{"formula": "Be2Zn3CdSe2S2Te2", "sg": "P1", "xc": "DFT (LDA)", "remark": "doubtful: it includes the strain energy of another functional's geometry", "mixing enthalpy with respect to P1 Be2Zn3CdSe4Te2 and P1 Be2Zn3CdS4Te2 [meV per atom]": 11.31}